First-principles data

Formula & Space group & Functional & Remark & Hill shear modulus [GPa] & E$_{VRH}$ [GPa] & C$_{33}$ [GPa] & C$_{44}$ [GPa] & Polycrystalline shear wave velocity [km/s] & Debye temperature from elastic constants [K] \\
\hline
Hg$_2$SeTe & P3m1 & PBE+D3(BJ) & doubtful & 10.52 & 29.56 & 79.75 & 10.71 & 1.166 & 123.1 \\